Computed values

At the N12-SX level, In2AsPS6 in Pmmn shows a calculated VBM–CBM gap of 2.0 eV.
At the PBE0 level, In2Ge2O7 in Fd-3m (+0.75% biaxial strain in the (111) plane) shows a calculated min. direct gap of 3.834 eV. In experiments on unstrained In2Ge2O7 (C2/m), the band gap is 4.43 eV.
According to DFT (LDA), orthorhombic CuPt in Pmma, No. 51 (remark: doubtful: it includes the strain energy of another functional's geometry) has an E<sub>form</sub> of -0.1 eV atom⁻¹.
According to v2-sregTM, D03 Ni<sub>3</sub>Sn (pressure: 4 GPa) has a N(E) within ~0.2 eV of E<sub>F</sub> of 0.682 states/eV per atom and a mean magnitude of the group velocity on the Fermi surface of 4.767 10⁵ m/s.
According to DFT-PBEsol, Rh4Co4Hg4Al3Ga in P-43m (at 6 GPa) (remark: doubtful: the average over energy may be far from the value at the Fermi level itself, and can even change the other way) has a N(E) within ~0.4 eV of E<sub>F</sub> of 0.837 states/eV per atom.
At the DFT-PBEsol level, cubic GaS in Fm-3m, No. 225 (cell parameters taken from GaSe) shows a calculated VBM–CBM gap of 0.0 eV. Measurements on unstrained GaS (phase not stated) find a band gap of 2.5 eV (indirect, bulk).
According to rev-vdW-DF2, orthorhombic IOTl in Pmmn, No. 59 has a N(E) within ~0.2 eV of E<sub>F</sub> of 0.155 states/eV per atom, an isotropic shear modulus μ (Hill approximation) of 12.12 GPa, a Young's modulus (Voigt–Reuss–Hill average) of 32.04 GPa and an isotropic Poisson ratio (VRH) of 0.322.
According to SevenNet-l3i5 (machine-learned potential), rhombohedral Au<sub>3</sub>Ca<sub>2</sub>Ga in R-3m, No. 166 (cell parameters taken from Ca<sub>2</sub>Pd<sub>3</sub>Ga) has a K<sub>0</sub> of 107 GPa.
According to DFT-r2SCAN, tetragonal AlMn<sub>3</sub> in P4/mmm, No. 123 has a N(E) within ~0.2 eV of E<sub>F</sub> of 0.936 states/eV per atom and a mean magnitude of the group velocity on the Fermi surface of 2.191 10⁵ m/s.
According to r2SCAN+rVV10, Mo4S3 in R-3m has a calculated VBM–CBM gap of 0.0 eV.
According to SevenNet-l3i5 (machine-learned potential), CoNi4 in I4/mmm has an average volume per atom of 11 Å³/atom.
At the DFT-HSE06 level, orthorhombic CS<sub>2</sub>Sc<sub>4</sub>Se in Imma, No. 74 (Imma chemical order, 62% hetero-pairs) shows a calculated VBM–CBM gap of 0.0 eV.